Calculated properties

PBEsol+DMFT gives LuFeNO in P4/mmm a highest long-lived on-site d-electron moment in the paramagnetic (PM) phase of 3.815 μB and a largest instantaneous d-electron local moment of 3.845 μB.
HSE06 gives substitutional Al on the Co site (Al_Co) (site 6 of 7) in intermetallic Co₇Pd₂Ni₅ in P3m1 (doped with 14.3% aluminum) (remark: doubtful: the run may have ended in a false, metastable or unconverged electronic or spin state) an electronic density of states near the Fermi level (within about 0.4 eV) of 0.313 states/eV per atom, a degree of spin polarisation around E_F of -24.37 %, a net magnetic moment of the simulation cell (spin only) of 16.14 μB and a largest local spin magnetic moment μ_spin of 2.161 μB.
PBEsol predicts that Sb substituting for Se in PbB2Se4 in I422 (1 in 16) has a substitutional energy of 2.17 eV.
r²SCAN gives the (112̄0) face of ordered Ga₀.₅Al₁.₅NP in P3m1 (3.5 Å thick film) an average nearest-neighbor distance of 1.975 Å, a height difference between the highest and lowest nuclei in the film of 2.667 Å and a minimum distance between any two atoms of 1.776 Å.
HSE06 predicts that Sb substituting for Sn (site 1 of 2) in HfSn2Pt2S10 in P3m1 (1 in 6) (remark: doubtful: it includes the strain energy of another functional's geometry) has a substitutional energy of 1.31 eV.
PBEsol gives Co5NiB2 in Pmn21 a unit cell dimension a of 6.530 Å, a cell parameter along the b axis of 5.121 Å and a length of lattice vector c of 4.321 Å.
vdW-DF3-opt1 gives substitutional O on the N site (O_N) (next to 3 Ca and 3 Nb) in calcium hafnium niobium nitride Ca₄HfNb₃N₈ in R3̄m (doped with 6.25% oxygen) an electronic density of states near the Fermi level (within about 0.4 eV) of 0.317 states/eV per atom.
r²SCAN gives intermetallic CoNi₄ in C2/m an electronic density of states near the Fermi level (within about 0.4 eV) of 1.107 states/eV per atom, a degree of spin polarisation around E_F of -74.75 % and a largest local spin magnetic moment μ_spin of 1.906 μB.
r²SCAN gives La2SeS3 in Pc an atomic volume of 23.9 A^3/atom.
r²SCAN gives potarite (PdHg) in P4/mmm an electronic density of states near the Fermi level (within about 0.4 eV) of 0.280 states/eV per atom, an isotropic shear modulus μ (Hill approximation) of 34.27 GPa, an isotropic Young's modulus in the Voigt–Reuss–Hill (VRH) scheme of 94.45 GPa, an elastic constant C11 of 175.8 GPa, an elastic constant C12 of 90.69 GPa and an elastic constant C13 of 117.2 GPa.
HSE06 gives substitutional Fe on the Pt site (Fe_Pt) in intermetallic Ca₃PtZn₃ in P1̄ (sublattice concentration 1/4) an electronic density of states near the Fermi level (within about 0.4 eV) of 0.501 states/eV per atom, a degree of spin polarisation around E_F of -0.99 %, a net magnetic moment of the simulation cell (spin only) of 2.491 μB and a largest local spin magnetic moment μ_spin of 2.955 μB.
HSE06 gives the neutral Sr self-interstitial (Srᵢ) in strontium rhodium tin arsenide SrRh₆Sn₃As in P6̄m2 (33 atoms per supercell) an electronic density of states near the Fermi level (within about 0.4 eV) of 0.281 states/eV per atom.
HSE06 gives Hf3Co2Ga4 in P-6 an elastic constant C33 of 194.1 GPa, an elastic constant C44 of 108.5 GPa and a Poisson's ratio from the Hill-averaged bulk and shear moduli of 0.287.
HSE06 predicts that substitutional Cu on the Pt site (Cu_Pt) in calcium platinum oxide CaPt₂O₄ in P4₂/mmc (sublattice concentration 1/8) has a substitutional energy of 0.07 eV.
PBEsol gives a neutral S-on-Se antisite (site 2 of 2) in Cd4SSe3 in Pmm2 (32-atom cell, from the pure elements) an E_f of -0.12 eV.
vdW-DF2 predicts that the (100) face of In₂GeTe₆ in C2/c (12.4 Å thick film) has a valence band maximum below the vacuum level of 5.10 eV.